1. HCOOH* → CHOH* + O* on Mo(110) precovered with 6.2 O/nm², 1.12 nm² surface supercell: rev-vdW-DF2 (remark: this method missed its lab check on clean surfaces' barriers; the barrier may be too high, as the path starts above the reactants' lowest state) reverse activation barrier from the separately adsorbed products 1.43 eV, change in apparent activation energy relative to the clean surface, both measured from the gas phase 0.46 eV
2. the reaction H2* → 2 H* on Rh(111) precovered with 9.9 CO per nm², 1.01 nm² cell: RPBE//rev-vdW-DF2 reverse activation barrier from the separately adsorbed products 0.73 eV, E_TS − E(gas-phase reactant) 0.43 eV, change in apparent activation energy relative to the clean surface, both measured from the gas phase 0.62 eV